Computed values

Q: What does r²SCAN+U give for CuO2 (C2/c)?
A: The magnetic moment is 0.00 μB/atom.

Task: estimate the HSE06+D3 result for SnCoF7 (P21/c).
Answer: magnetic moment 0.00 μB/atom

Q: What does r²SCAN+rVV10 give for cadmium(II) selenide (I432)?
A: The magnetic moment is 0.00 μB/atom.

Q: What does DFT (r2SCAN) give for WLa2O5 (P-1)?
A: The magnetic moment is 0.00 μB/atom.

Task: estimate the r²SCAN+rVV10 result for NbAlInSe5 (P1).
Answer: magnetic moment 0.00 μB/atom

Q: What does DFT (r2SCAN) give for Mn2Ti2H (P4/mmm)?
A: The magnetic moment is 0.00 μB/atom.

Task: estimate the DFT (r2SCAN) result for Fe2TaB4 (Immm).
Answer: magnetic moment 0.00 μB/atom

Q: What does r²SCAN+rVV10 give for ScS2 (Immm)?
A: The magnetic moment is 0.00 μB/atom.

Q: What does r²SCAN+rVV10 give for AgCu3PO2 (P1) (remark: the magnetic order is undecided)?
A: The magnetic moment is 0.04 μB/atom.

Q: What does DFT (r2SCAN) give for Ti7CrAl4N4 (P63mc)?
A: The magnetic moment is 0.00 μB/atom.

Task: estimate the r²SCAN+rVV10 result for Ga3BiO6 (Cmc21).
Answer: magnetic moment 0.00 μB/atom

Q: What does DFT (r2SCAN) give for MoZn2O5 (C2/c)?
A: The magnetic moment is 0.00 μB/atom.